crystal & space group & case & theory & remark & result \\
\hline
the gas-phase dissociative ionization e⁻ + ReO3(NH2) → ReO2(NH2) + O⁺ + 2 e⁻ & - & - & r²SCAN-D4//ωB97X-D3(BJ) & not checked against measurements & thermochemical threshold Eth(0 K) 19.96 eV \\
amorphous HfO2 with 6.7 OH per nm², carrying the product of O-H* + Ru(EtCp)2 → O-Ru(EtCp)* + EtCpH & - & reaction Ru(EtCp)* + H2 → RuH* + EtCpH, 1.19 nm² cell & ωB97M-V//r²SCAN+rVV10 & not checked against measurements; one patch of a glass that a learned potential made; other bonds change too & reaction energy from the separated reactants to the separated products 2.69 eV \\
MoCp(CO)2(NO) adsorbed on Mo(110) precovered with 11.4 O per nm² & - & 1.75 nm² cell & RPBE//rev-vdW-DF2 & the same calculation in rev-vdW-DF2 missed its lab check on clean surfaces; the layer rearranges into a higher form than its reference, and a lower one may exist; the layer has a lower arrangement that the search missed & adsorption energy (negative values indicate binding) -0.09 eV \\
single Ga atom on suspended h-BN monolayer with a tetravacancy centred on one N whose 6 edge atoms are substituted by O & - & - & HSE06+rVV10 on r²SCAN+rVV10 geometries & not checked against measurements & permeation barrier across the sheet, referenced to the landing site 0.38 eV \\
Al2 Cu1 & I4/mcm, tetragonal & silver diffusing by the vacancy mechanism, on Al's site, paired with a vacancy of Al, rich limits set by the pure elements or spontaneous vacancies, ignoring other compounds & PBEsol on r²SCAN geometries & the same calculation in r2SCAN missed its lab check; diffusion in real samples may be far faster & activation energy for diffusion including vacancy formation in the copper-rich limit 1.72 eV; activation energy for diffusion including vacancy formation in the aluminum-rich limit 1.98 eV \\
am-InGaZnO4 with a surface OH concentration of 6.9 per nm² & - & O atom (bonded to C and Si; accepting an H bond from O; one of 3 alike) of intact adsorbed Si(OEt)4, coverage 0.86 per nm² & HSE06 ΔSCF on r²SCAN+rVV10 geometries & its lab check passed, but had no case like this; one small patch, and a learned potential made the glass; the surface is metastable, as it has a lower form; partly dissociated, with a bond stretched by over 18%; a bond of the surface opens & oxygen 1s ionisation energy referred to the adsorbate-free surface's vacuum level after calibration against a single measured line 536.10 eV; XPS chemical shift of O 1s from the substrate component 1.56 eV \\
Te_W in free-standing monolayer 2H-WTe2 & - & - & r²SCAN+rVV10 & such values missed their lab check & (1-/2-) double acceptor level above the valence band 1.41 eV; (1-/2-) double acceptor level below the conduction band -0.24 eV; (-1/-2) charge transition level relative to the vacuum level -3.47 eV \\
free pair of neutral lithium and iodine atoms & - & lowest electronic state found, relative to the separate atoms & scalar-relativistic Hartree-Fock & not checked against measurements & V(r = 0.8 Å) 90.75 eV; V(r = 0.9 Å) 59.56 eV; V(r = 1 Å) 40.60 eV; V(r = 1.1 Å) 28.40 eV; V(r = 1.2 Å) 19.95 eV; V(r = 1.3 Å) 13.73 eV \\
solid C22H49N3Si3 (SMILES C[Si](C)(C)N(C(=NC1CCCCC1)N([Si](C)(C)C)[Si](C)(C)C)C1CCCCC1) & - & molecular crystal, space group P-1, 2 formula units per primitive cell & rev-vdW-DF2 & this method missed its lab check on differences between like compounds; melting and decomposition are ignored; this functional's sublimation energies depend on the pseudopotentials & base-10 logarithm of the vapor pressure in Pa at 25 °C -6.9; base-10 logarithm of the vapor pressure in Pa at 150 °C 0.3; base-10 logarithm of the vapor pressure in Pa at 200 °C 2.1; base-10 logarithm of the vapor pressure in Pa at 250 °C 3.5; equilibrium sublimation temperature at p = 1 Torr 475 K \\
otherwise H-covered Ge(001)-2×1 & - & reaction CH3* + H* → CH4(g) (recombinative desorption) at the two atoms of one dimer (Ge-CH3 and Ge-H), 2.56 nm² cell & HSE06-D3(BJ)//r²SCAN+rVV10 with a ωB97M-V cluster correction & r2SCAN+rVV10 missed its lab check on barriers & activation energy Ea 2.74 eV; barrier for the back reaction of the adsorbed products 1.79 eV \\
a free-standing (0001) film of 5 cation layers cut from wurtzite (P63mc) AlN & - & bare, faces named by its polarization as cut & r²SCAN+rVV10 & not checked against measurements; the film left that phase as it relaxed, and what it became depends on the search & effective CN in cation plane 1, counted from the surface toward which the polarization points 3.4; effective CN in cation plane 2, counted from the surface toward which the polarization points 3.4; effective CN in cation plane 3, counted from the surface toward which the polarization points 3.5; effective CN in cation plane 4, counted from the surface toward which the polarization points 3.4; effective CN in cation plane 5, counted from the surface toward which the polarization points 3.4 \\
bulk ZnO crystal & P63mc & etch reaction ZnO(s) + 2 HCl(g) + PEt3(g) → ZnCl2(PEt3)(g) + H2O(g) & HSE06-D3(BJ)//r²SCAN+rVV10 & only r2SCAN+rVV10 has a lab check's verdict & overall reaction energy, normalised to the number of atoms removed -1.29 eV \\
gaseous ReO2H⁻ & - & doublet, anion of: hydridodioxorhenium & ωB97X-D3(BJ) & - & harmonic vibrational wavenumber (mode 1 of 6, in increasing order) 258 cm^-1; harmonic vibrational wavenumber (mode 2 of 6, in increasing order) 269 cm^-1; harmonic vibrational wavenumber (mode 3 of 6, in increasing order) 695 cm^-1; harmonic vibrational wavenumber (mode 4 of 6, in increasing order) 949 cm^-1; harmonic vibrational wavenumber (mode 5 of 6, in increasing order) 1021 cm^-1; harmonic vibrational wavenumber (mode 6 of 6, in increasing order) 1962 cm^-1 \\
the gas-phase dissociative ionization e⁻ + AsH(vinyl) → AsH + C2H3⁺ + 2 e⁻ & - & - & CCSD(T)//ωB97X-D3(BJ) & not checked against measurements & thermochemical threshold Eth(0 K) 11.56 eV \\
La/Cl co-substituted polar orthorhombic ZrO2, La at 3.12% of the cation sublattice and Cl at 1.56% of the anion sublattice & - & stress-free, one quasi-random Zr31LaO63Cl cell, single domain, axis 1 the long one and 3 along the polarization as counted from fluorite & DFT (LDA) & not checked against measurements & elastic stiffness coefficient c44 (Voigt notation) 84 GPa; elastic stiffness coefficient c55 (Voigt notation) 88 GPa; elastic stiffness coefficient c66 (Voigt notation) 121 GPa \\
N on O's site in amorphous In-Ga-Zn oxide (In:Ga:Zn = 4:2:3) & - & at an O site originally bonded to In at 2.05 Å, In at 2.10 Å, In at 2.11 Å, Fermi level at the conduction band minimum, against ½N2 and ½O2 & DFT (r2SCAN) & a learned potential made the glass; not checked against measurements, and a related check on crystals missed; a single hole may be bound too weakly; one site in one model & defect formation energy E^f[X^q] for q = 0 4.46 eV \\
Gd-doped m-HfO2 (P21/c), 12.5 cat% Gd, with 3.12% compensating O vacancies & - & clamped to the polar phase's (001) plane at -2% biaxial strain, in its own lowest orientation, one quasi-random Hf28Gd4O62 cell & r²SCAN+rVV10 & - & average dynamical charge of Gd, Born (transverse) 3.98 e; average dynamical charge of Hf, Born (transverse) 5.09 e; average dynamical charge of O, Born (transverse) -2.56 e \\
[FeF4(H2O)2]⁻(aq) & - & octahedral, sextet & B3LYP-D4/C-PCM with no outer waters & - & harmonic wavenumber of the highest-frequency mode 3832 cm^-1 \\
organosilicate glass (SiCOH) with CH3/Si = 2/3 (Si27C18O45H54 model) & - & reaction Si-CH3 + H2O → Si-OH + CH4 of one molecule with one Si-CH3 bond, at one 1.83 Å bond picked for a low transition state, with the attacked Si bonded to 3 O and 1 C, and the leaving C to 3 H and 1 Si at angles of 110°, 111° and 113° to the bond, with the molecule beside it, before it reacts & r²SCAN+rVV10 & the glass is a bond-switching model & Bader effective charge of the Si being attacked 3.15 e; partial charge (Bader) on the leaving C -0.80 e; Bader charge on the O atom of the molecule -1.26 e; Bader effective charge of the H atom that undergoes transfer 0.63 e \\
Co at the Ta-terminated Cu(111)/B1-TaN(111) coincidence interface & - & one solute atom per 0.72 nm², matched at 13:9 surface cells, rotated by 13.9°, TaN strained by -2.3% and -2.3% & DFT (r2SCAN) & this method missed its lab check; an idealized interface, with no sites tried inside the TaN; the partner has distorted; the conductor would break within itself first & change in ideal work of separation per segregant atom, Rice-Wang thermodynamic model, segregant on the Cu fracture surface (negative if embrittling) 0.29 eV; change in ideal work of separation per area, solute remaining on the Cu surface 0.06 J/m² \\
bare W(110) & - & inhibitor layer of methanesulfonic acid (bound by MeSO3H → CH3SO3* + ½ H2), 1.48 nm² cell, 0.7 molecules per nm² & r²SCAN+rVV10 & - & mean d_O-W at the adsorbate-surface interface 2.21 angstrom; average Bader charge on each molecule's largest adsorbed fragment -0.74 e; change in the cell's dipole moment from the uninhibited surface (positive if its positive end points outward) 0.83 e Å \\
overall reaction Mo(CO)6 (g) + 2SiCl4 (g) + 4H2 (g) → MoSi2 (s) + 6CO (g) + 8HCl (g) & - & - & rev-vdW-DF2 & this method missed its lab check, putting depositions too far uphill & electronic reaction energy ΔEr 9.58 eV; reaction Gibbs energy at 200 °C with all gaseous species at partial pressures of 1 bar 4.28 eV; reaction Gibbs energy at 300 °C with all gaseous species at partial pressures of 1 bar 3.25 eV; reaction Gibbs energy at 400 °C with all gaseous species at partial pressures of 1 bar 2.22 eV \\
(001) face of silicon (2×1 structure, rest of the surface covered with H) & - & band of the Ge-Si stretch of SiH3 bonded to Ge (one mode per cell) at the reacting site after the step SiH4(g) → SiH3* + H* (at the two atoms of one dimer (bare Ge and bare Ge)), 2.4 nm² cell & DFT-PBEsol & the product may have lower forms & mean bond distance of the stretching bonds 2.374 angstrom \\
product-complex minimum on the gas-phase potential energy surface for the protolysis SiCl(CH3)3 + N2H4 → Si(CH3)3(NHNH2) + HCl & - & singlet & ωB97M-V//ωB97X-D3(BJ) & not checked against measurements & enthalpy minus the summed enthalpies of the isolated reactants, all at 298 K 19.9 kJ mol⁻¹ \\